[rev-vdW-DF2] WO2I2 adsorbed on Si-terminated tetragonal WSi2(112) (remark: this method missed its lab check on binding energies; the surface itself rearranges; some starts fell apart, so it may be short-lived): Gibbs free energy change on adsorption (harmonic) at 200 °C and 10 Pa = -1.67 eV, Gibbs free energy change on adsorption (harmonic) at 300 °C and 10 Pa = -1.38 eV, Gibbs free energy change on adsorption (harmonic) at 400 °C and 10 Pa = -1.09 eV
[B3LYP-D4/C-PCM with 12 explicit outer waters] aqueous-phase [Ni(CH2N5)(H2O)5]+, octahedral, triplet, ligand bound by 1 ring N; ligand, in any protonation state: 5-aminotetrazolate: average Ni–N bond distance to the ligand ring = 2.058 Å, Ni–water bond distance (avg.) = 2.122 Å, total number of HBs donated to the outer solvating waters = 10, number of hydrogen bonds accepted from outer-sphere water molecules = 7
[rev-vdW-DF2//r²SCAN+rVV10] β-Si3N4(0001) with 6.0 OH/nm² and 6.0 NH/nm², reaction O-H* + Mo(C6H6)2 → O-Mo(C6H6)(C6H6·H)*, 1.50 nm² cell (remark: not checked against measurements; a structure isn't fully relaxed; the slab has a lower form): reaction energy from the separated reactants to the adsorbed products = -0.14 eV
[r²SCAN-D4/SMD//B3LYP-D4] the aqueous oxidation of the Si-Si bond of SiH2(OH)-SiH3 (a cluster model of silicon) by HO2⁻, 3 further explicit waters, etchant at 1 mol/L, multistep oxidation (remark: this method missed its lab check): Gibbs free energy of the reactant complex relative to the separated reactants at 25 °C = -16.2 kJ mol⁻¹, G(TS1) − G(separated reactants) for Si–O formation at 25 °C = 13.8 kJ mol⁻¹, free energy ΔG of the reaction intermediate referenced to infinitely separated reactants (adduct, 25 °C) = -3.7 kJ mol⁻¹, ΔG‡ of TS2 for Si–O formation with Si–Si cleavage, O–O cleavage and H transfer at 25 °C, measured from the separated reactants = -15.6 kJ mol⁻¹, G(product complex) − G(separated reactants) at 25 °C = -536.2 kJ mol⁻¹
[rev-vdW-DF2//r²SCAN+rVV10] clean Ru(0001) surface, reaction [C5H6O2]H* + Hf(OtBu)4 → [C5H6O2]Hf(OtBu)3* + tBuOH (Hf(OtBu)4 = tetrakis(tert-butoxo)hafnium) at a full inhibitor layer of acetylacetone (enol) (bound by Hacac → C5H7O2* + ½ H2; 2.5 per nm²), less one molecule per cell,, 1.57 nm² cell (remark: not checked against measurements): reaction energy from the separated reactants to the adsorbed products = -0.41 eV
[r2SCAN] amorphous InGaZnO4, O atom (bonded to 2 In and 2 Zn; 2.62 Å from the defect) at an O vacancy (charge +2; the missing O was bonded to 1 In, 2 Ga and 1 Zn; nearest metals Ga at 2.2 Å, Ga at 2.2 Å, In at 2.3 Å, Zn at 2.7 Å and In at 3.3 Å) (remark: not checked against measurements; a learned potential made the glass; without the cell's charged background, about 0.2 eV higher per unit of positive charge; with the core hole its sign may differ): initial-state O 1s core-level binding energy shift relative to the O average in the defect-free film = 0.60 eV, initial-state O 1s core-level binding energy shift relative to the same atom in the defect-free structure = 0.10 eV
[r²SCAN+rVV10] bare W(110), reaction Hf(NMe2)4 → Hf(NMe2)3* + NMe2* (Hf(NMe2)4 = tetrakis(dimethylamido)hafnium) at a full inhibitor layer of isopropanol (bound by iPrOH → C3H7O* + ½ H2; 4.0 per nm²), less one molecule per cell,, 1.48 nm² cell (remark: the inhibitors move aside, over an unknown barrier): r‡(Hf–N) for the reacting atoms = 3.19 Å, r‡(N–W) for the reacting atoms = 2.06 Å
[PBEsol] Co (P63/mmc), cleavage through a sheet of In on Co sites in the (0001) plane, 4.78 In per nm² or 1 per 4 primitive cells of the plane, neutral cell, cut between atomic planes 1.98 Å apart, with In on the relaxed surface after cleaving: workfunction (of the face with In) = 4.40 eV
[harmonic transition-state theory on RPBE//rev-vdW-DF2] the reaction CH3NCH2* → CH3NCH* + H* on Si-terminated ZrSi2(021) (axes c < a < b): log10 of the forward rate constant in s⁻¹ at 200 °C = 5.7, log10 of the forward rate constant in s⁻¹ at 300 °C = 7.0, log10 of the forward rate constant in s⁻¹ at 400 °C = 8.0, log₁₀(k_−1/s⁻¹), reverse step, per site with θ = 1 for each reacting adsorbate, T = 300 °C = 1.9, log10 of the probability of reaction per surface impingement from the gas at 300 °C = -4.7
[r²SCAN with spin–orbit coupling + Boltzmann transport with a constant relaxation time] BaCu (P63/mmc), r2SCAN structure (remark: the same calculation in r2SCAN missed its lab check on Hall coefficients for a constant mean free path; without dispersion, so weakly bound layers or chains may lie too far apart; a component's sign depends on the scattering that is assumed): normal Hall coefficient at 295 K (low field along a, negative for n-type conduction) = -1.61 ×10⁻¹⁰ m³/C, low-field ordinary RH (295 K, H ∥ c) = -2.17 ×10⁻¹⁰ m³/C, directional mean of the ordinary Hall coefficient for ωcτ ≪ 1 at 295 K (RH < 0 for electrons) = -1.79 ×10⁻¹⁰ m³/C
[rev-vdW-DF2] solid Ga2(dmae)2Cl4, molecular crystal, space group P21/c, 2 formula units per primitive cell: average Ga–Cl bond length = 2.242 Å, average Ga–O bond length = 1.971 Å, average Ga–N bond length = 2.104 Å, closest intermolecular H···H contact = 2.15 Å, shortest intermolecular d(Cl···H) = 2.78 Å, shortest intermolecular d(Cl···C) = 3.58 Å
[rev-vdW-DF2 on r²SCAN+rVV10 geometries] amorphous Ta2O5, one H2 molecule, at one cell's lowest site, centred 3.15 Å from the nearest atom of the undisturbed glass, closest contact H to O 2.85 Å (remark: not checked against measurements; a learned potential made the glass): incorporation energy E_inc (free-gas reference, negative means bound) = -0.18 eV
[r²SCAN+rVV10] polar orthorhombic (Pca21) ZrO2 with Gd on 6.25% of the cation sites, Sc on 6.25% of the cation sites and compensating vacancies on 3.12% of the O sites, stress-free, one quasi-random Zr28Gd2Sc2O62 cell, uniform polarization reversal with the polar and spacer layers swapping roles (remark: a more distorted form of the stress-free polar phase is lower; 4f levels left out): volume per cation site at the transition state = 34.24 Å³, calculated band gap (at the transition state) = 4.19 eV
[r2SCAN] an extra W atom in amorphous Ti47N33O20, relaxed from the largest voids, mean over sites (remark: a learned potential made the glass): net Bader charge on W at the saddle point of the lowest-barrier jump = 0.92 e, Bader atomic volume of W at the saddle point of the lowest-barrier jump = 16.7 Å³, local magnetic moment of W at the transition state of the lowest-barrier jump = 0.0 μ_B, nearest-neighbor distance of W at the saddle point of the lowest-barrier hop = 1.98 Å
[PBEsol ΔSCF on r²SCAN+rVV10 geometries] clean monoclinic ZrO2(-111) surface, O atom (bonded to Mo, and to Zr of the surface) of intact adsorbed MoO2Cl2, coverage 0.75 per nm² (remark: not checked against measurements; at best metastable, as a reacted form is lower): O 1s BE shift (reference: O attached to Mo in MoO2Cl2 vapor) = -2.59 eV
[binary-encounter-Bethe (BEB) theory on Hartree-Fock orbitals with an ωB97M-V threshold] gaseous Ru(MeCp)(dmpd), name: (2,4-dimethylpentadienyl)(methylcyclopentadienyl)ruthenium (remark: not checked against measurements; Hartree-Fock's electronic state may differ from DFT's): Maxwellian EII rate coefficient at kT_e = 2 eV = 1.8e-15 m³/s, Maxwellian EII rate coefficient at kT_e = 3 eV = 1e-14 m³/s, Maxwellian EII rate coefficient at kT_e = 5 eV = 5.5e-14 m³/s, Maxwellian EII rate coefficient at kT_e = 10 eV = 2.6e-13 m³/s